First-principles data

Compound; Space group; Case; Method; Result
ordered NbS1.5Te0.5; Imm2, orthorhombic; -; PBE+D3(BJ); V/N 21 Å^3/atom
Cu6SbAsSe8; Amm2; -0.75% biaxial strain in the (001) plane; DFT-r2SCAN; "unit cell dimension a 7.871 Å; b-axis lattice constant 7.883 Å; lattice parameter c 11.30 Å; volumetric mass density 5.728 g/cm3; mean nearest-neighbour (NN) spacing 2.404 Å; distance from arsenic to the closest atom in its first coordination shell 2.474 Å"